- In₃O₄ (space group #71): r²SCAN theoretical E_gap 0.00 eV